Compound; Space group; Method; Density of electronic states g(E) within roughly 0.4 eV on either side of the Fermi level [states/eV per atom]
MoAl5; P321, No. 150; DFT (r2SCAN); 0.222